## Ta5Mo4Rh (P4/mmm)
DFT (r2SCAN) results
colour CIELAB (L*): 80
colour CIELAB (a*): 2
colour CIELAB (b*): 5
colour CIELAB (C*): 5

## La2RhIrGa (P4/nmm)
DFT (r2SCAN) results
unscreened plasma energy of free electrons: 2.70 eV
least unscreened plasma energy over polarisations: 1.78 eV
lowest plasmon: 11.10 eV
sunlight absorbed by an opaque piece: 46 %
daylight through a 10 nm film: 23 %
width of hyperbolic range: 0.00 eV

## Mg4In2Ga (Cmcm)
DFT (r2SCAN) results
quadrupole coupling size (Ga): 35.4 MHz
highest NQR line (Ga): 19.9 MHz

## MnGa2Se4 (P-42m)
r2SCAN+rVV10 results
mean Bader basin volume (Mn): 15.2 Å³
mean Bader basin volume (Ga): 14.6 Å³
mean Bader basin volume (Se): 31.9 Å³

## Nb2NiRh (I4/mmm)
DFT (r2SCAN) results
mean Bader basin volume (Nb): 13.8 Å³
mean Bader basin volume (Ni): 13.7 Å³
mean Bader basin volume (Rh): 18.1 Å³

## Ba4RuCuZn2 (P-6m2)
r2SCAN+rVV10 results
electrons per atom (filled shells, Ba 5p): 6.0
band centre from the Fermi level (filled shells, Ba 5p): -14.06 eV
electrons per atom (filled shells, Ru 4d): 8.2
band centre from the Fermi level (filled shells, Ru 4d): -1.16 eV
electrons per atom (filled shells, Cu 3d): 9.9
band centre from the Fermi level (filled shells, Cu 3d): -3.02 eV

## Cs3Y3PuO8 (R-3m)
DFT (r2SCAN) results
sizes of spin moments (with spin-orbit coupling, Pu): 3.37 μB
net spin moment (with spin-orbit coupling): 3.83 μB per formula unit

## ZnCrP2O7 (P-1)
r2SCAN+U results
site moments (Cr): 3.10 μB

## CoSn(BO3)2 (R-3)
r2SCAN+U results
sizes of spin moments (with spin-orbit coupling, Co): 2.66 μB
net spin moment (with spin-orbit coupling): 3.00 μB per formula unit

## YbPdIn2 (Cmcm)
DFT (r2SCAN) results
resistivity times mean free path along worst axis: 16.3 ×10⁻¹⁶ Ω m²

## Ca2CuAu6 (P-3m1)
DFT (r2SCAN) results
mean Bader charge (Ca): 1.47 e
mean Bader charge (Cu): 0.20 e
mean Bader charge (Au): -0.52 e

## TlGeIBr2 (Cm)
r2SCAN+rVV10 shifted to the HSE06 gap results
refractive index at 589 nm (at 3° from a): 2.79
refractive index at 589 nm (along b): 2.80
refractive index at 589 nm (nearly perpendicular to the ab plane): 3.24

## RuBrCl3 (C2/m)
r2SCAN+rVV10 results
formation energy: -0.69 eV per atom

## Rb2KZnBr5 (I4/mcm)
r2SCAN+rVV10 shifted to the HSE06 gap results
refractive index at long wavelengths: 1.72
electronic permittivity: 2.95
refractive index at 589 nm: 1.75
birefringence at long wavelengths: 0.005
birefringence at 589 nm: 0.006
Abbe number: 35

## ordered ScTe0.5Se0.375S0.125 (R-3m)
DFT (r2SCAN) results
permittivity at 633 nm (ε1): -0.45
permittivity at 633 nm (ε2): 8.8

## CsTlSe4 (Cm)
r2SCAN+rVV10 results
nearest neighbours (Se–Se): 2.34 Å
nearest neighbours (Tl–Se): 3.10 Å
nearest neighbours (Cs–Se): 3.62 Å